DFT-PBE run on RuIr [Pm-3m, no. 221], using the RuAl cell parameters finished: average nearest-neighbor distance = 2.601 Å, Ir-site bond length averaged over the 8 nearest neighbours = 2.601 Å
DFT-PBEsol run on Sn3Ge3N8 [Pm], -3% biaxial strain in the (001) plane, other dimensions held finished: average nearest-neighbor distance = 1.875 Å, minimum first-shell coordination distance d_min of Ge = 1.802 Å, distance from germanium to the furthest atom in its first coordination sphere = 1.874 Å
DFT (LDA) run on Ta2Si2CGe3 [Cmm2], on the lattice of Pb2Si2CGe3 finished: average nearest-neighbor distance = 2.268 Å, d_avg (Ta site to first-shell neighbours) = 2.349 Å
DFT-PBE run on Mg6BSi2 [P-62m], on the lattice of Ti6BSi2 finished: average nearest-neighbor distance = 2.501 Å, d_avg (Mg site to first-shell neighbours) = 2.722 Å
DFT (r2SCAN) run on zinc-blende SiGe, [110]–[001] shear strain: +3.6% finished: average nearest-neighbor distance = 2.381 Å, minimum first-shell coordination distance d_min of Ge = 2.381 Å, distance from germanium to the furthest atom in its first coordination sphere = 2.423 Å
DFT-PBEsol run on LaIn6 [P4/nbm], +3% uniaxial strain along [100], other dimensions held finished: average nearest-neighbor distance = 2.941 Å, minimum first-shell coordination distance d_min of In = 2.757 Å, distance from indium to the furthest atom in its first coordination sphere = 3.542 Å
DFT-PBEsol run on MgLa2Ge2 [P4/mbm, no. 127], using the MgY2Ge2 cell parameters finished: average nearest-neighbor distance = 2.728 Å, La-site bond length averaged over the 15 nearest neighbours = 3.340 Å
DFT-PBEsol run on gallium niobate [Pmc21, no. 26], [100]–[010] shear strain: +2.25% finished: average nearest-neighbor distance = 1.831 Å, minimum first-shell coordination distance d_min of O = 1.764 Å, distance from oxygen to the furthest atom in its first coordination sphere = 2.053 Å
DFT (LDA) run on GeSi5 [P-1, no. 2], using the SnSi5 cell parameters finished: average nearest-neighbor distance = 2.402 Å, Ge-site bond length averaged over the 4 nearest neighbours = 2.449 Å
DFT-PBEsol run on YSc2InN4 [R-3m, no. 166], +2% biaxial (10-10) strain at constant perpendicular cell length finished: average nearest-neighbor distance = 2.300 Å, minimum first-shell coordination distance d_min of Y = 2.395 Å, distance from yttrium to the furthest atom in its first coordination sphere = 2.404 Å
DFT-PBEsol run on TaHf2C2Si [P3m1, no. 156], using the TaTi2C2Si cell parameters finished: average nearest-neighbor distance = 2.230 Å, d_avg (Hf site to first-shell neighbours) = 2.180 Å
PBE+D3(BJ) run on W3MoTe8 [Pm, no. 6], [001]–[100] shear strain: +2.25% finished: average nearest-neighbor distance = 2.737 Å, minimum first-shell coordination distance d_min of Te = 2.704 Å, distance from tellurium to the furthest atom in its first coordination sphere = 2.810 Å
DFT-PBEsol run on In2TeSe, two-dimensional crystal, uniaxial strain ε_yy = -2%, y in-plane and ⊥ shortest lattice vector finished: average nearest-neighbor distance = 2.721 Å, thickness between the outermost atoms = 5.466 Å, minimum first-shell coordination distance d_min of Te = 2.795 Å, distance from tellurium to the furthest atom in its first coordination sphere = 2.801 Å, resulting in-plane strain in the transverse direction = 0.583 %
DFT (LDA) run on InGaAl2O6 [Cm, no. 8], uniaxial strain ∥ [001]: +1.5%, transverse dimensions constant finished: average nearest-neighbor distance = 1.877 Å, minimum first-shell coordination distance d_min of Al = 1.747 Å, distance from aluminum to the furthest atom in its first coordination sphere = 2.108 Å
DFT-PBEsol run on beta-manganese dioxide [P42/mnm, no. 136], uniaxial strain ∥ [001]: +2%, transverse dimensions constant finished: average nearest-neighbor distance = 1.883 Å, minimum first-shell coordination distance d_min of Mn = 1.883 Å, distance from manganese to the furthest atom in its first coordination sphere = 1.886 Å
DFT-PBEsol run on Ba3ZrTi2O9 [P4mm, no. 99], +2% biaxial (001) strain at constant perpendicular cell length finished: average nearest-neighbor distance = 2.168 Å, minimum first-shell coordination distance d_min of O = 1.866 Å, distance from oxygen to the furthest atom in its first coordination sphere = 2.071 Å
DFT-PBEsol run on Sc2GaAlO6 [R3, no. 146], using the In2GaAlO6 cell parameters finished: average nearest-neighbor distance = 1.994 Å, Sc-site bond length averaged over the 6 nearest neighbours = 2.142 Å
DFT (r2SCAN) run on Re3B [Cmcm, no. 63], -1.5% biaxial (001) strain at constant perpendicular cell length finished: average nearest-neighbor distance = 2.204 Å, minimum first-shell coordination distance d_min of B = 2.190 Å, distance from boron to the furthest atom in its first coordination sphere = 2.217 Å
DFT-PBEsol run on LiH [Fm-3m], -3% biaxial strain in the (111) plane, other dimensions held finished: average nearest-neighbor distance = 1.947 Å, minimum first-shell coordination distance d_min of H = 1.947 Å, distance from hydrogen to the furthest atom in its first coordination sphere = 1.947 Å
DFT-PBEsol run on GeSiO4 [I-4] (remark: doubtful) finished: average nearest-neighbor distance = 1.649 Å
r²SCAN+rVV10 run on SnGe7Se8 [Cm, no. 8], +2.4% biaxial (001) strain at constant perpendicular cell length finished: average nearest-neighbor distance = 2.565 Å, minimum first-shell coordination distance d_min of Se = 2.540 Å, distance from selenium to the furthest atom in its first coordination sphere = 2.776 Å
DFT (r2SCAN) run on Cd2SSe [P-6m2, no. 187], +2.4% biaxial (0001) strain at constant perpendicular cell length finished: average nearest-neighbor distance = 2.833 Å, minimum first-shell coordination distance d_min of Cd = 2.820 Å, distance from cadmium to the furthest atom in its first coordination sphere = 3.377 Å
DFT-PBE run on Mn2Fe3Pt4Ni3 [Amm2, no. 38], uniaxial strain ∥ [001]: +3%, transverse dimensions constant finished: average nearest-neighbor distance = 2.640 Å, minimum first-shell coordination distance d_min of Pt = 2.644 Å, distance from platinum to the furthest atom in its first coordination sphere = 2.773 Å
DFT-PBEsol run on Mg4CePtAg2 [R-3m, no. 166], uniaxial strain ∥ [11-20]: -1.5%, transverse dimensions constant finished: average nearest-neighbor distance = 2.719 Å, minimum first-shell coordination distance d_min of Pt = 2.555 Å, distance from platinum to the furthest atom in its first coordination sphere = 2.790 Å